DFT results

silicon carbide (P63mc), one N atom replacing one C atom at the (3,1)-type single Shockley SF on (0001), 4H, Zhdanov symbol read toward the Si-face, q = +1, referenced to its hexagonal site in bulk on the low-energy side of the polar stacking fault | HSE06 on r²SCAN geometries (VASP) (remark: not checked against measurements; uncertain by about 0.005 eV from the potential step across the fault) | site energy (0.9 Å from the fault's middle towards the cation face, in cubic stacking) 0.117 eV | site energy (1.6 Å from the fault's middle towards the anion face, in cubic stacking) 0.040 eV | site energy (4.1 Å from the fault's middle towards the anion face, in hexagonal stacking) 0.002 eV